Computed values

Within PBE0-D3(BJ)//ωB97X-D3(BJ), gaseous TiMeCl (name: chloro(methyl)titanium) (remark: not checked against measurements) is found to have a vertical ionisation energy (VIE) of 7.58 eV, an AIE of 7.32 eV and an electron affinity (vertical) of 0.74 eV.

Within B2GP-PLYP-D3(BJ)//ωB97X-D3(BJ), gaseous AlMe(AsH3) (name: (arsine)(methyl)aluminium) (remark: not checked against measurements) is found to have a vertical ionisation energy (VIE) of 7.11 eV and an AIE of 6.65 eV.

Within CCSD(T)//ωB97X-D3(BJ), gaseous HfCp (name: (cyclopentadienyl)hafnium) (remark: not checked against measurements; spin-contaminated) is found to have a vertical ionisation energy (VIE) of 6.20 eV and an electron affinity (vertical) of 0.29 eV.

gaseous Si(SiH3)Cl (name: chloro(silyl)silicon) was studied in ωB97M-V//ωB97X-D3(BJ), where its vertical ionisation energy (VIE) equals 8.54 eV and its AIE equals 8.13 eV.

gaseous Ga(acac) (name: (acetylacetonato)gallium) was studied in r2SCAN-D4//ωB97X-D3(BJ) (remark: not checked against measurements), where its vertical ionisation energy (VIE) equals 8.38 eV, its AIE equals 7.77 eV, its EA (adiabatic) equals 0.38 eV and its anion VDE equals 0.65 eV.

gaseous MoCpCl (name: chloro(cyclopentadienyl)molybdenum) was studied in PBE0-D3(BJ)//ωB97X-D3(BJ) (remark: not checked against measurements), where its vertical ionisation energy (VIE) equals 6.67 eV, its AIE equals 6.50 eV, its electron affinity (vertical) equals 0.68 eV, its EA (adiabatic) equals 0.74 eV and its anion VDE equals 0.73 eV.

Within r2SCAN-D4//ωB97X-D3(BJ), gaseous MoH2Cl (name: chlorodihydridomolybdenum) (remark: not checked against measurements) is found to have a vertical ionisation energy (VIE) of 8.91 eV, an adiabatic ionisation potential (AIP) for forming the rearranged cation of 8.21 eV, an electron affinity (vertical) of 1.19 eV, an EA (adiabatic) of 1.88 eV and an anion VDE of 2.65 eV.

gaseous AsF4 (name: arsenic tetrafluoride) was studied in r2SCAN-D4//ωB97X-D3(BJ) (remark: not checked against measurements), where its vertical ionisation energy (VIE) equals 11.56 eV, its AIE equals 9.62 eV, its electron affinity (vertical) equals 2.95 eV, its EA (adiabatic) equals 4.19 eV and its anion VDE equals 4.95 eV.